Computed values

MgCd4Te5 (I-4m2)
functional: r2SCAN+rVV10
average phonon frequency ⟨ω⟩: 113 cm-1
Debye temperature from the mean phonon frequency: 216 K
largest gap in the vibrational density of states (VDOS): 65 cm-1
zero-point vibrational energy (ZPVE): 21.0 meV atom⁻¹
specific heat at constant volume at 298 K: 0.217 J/(g K)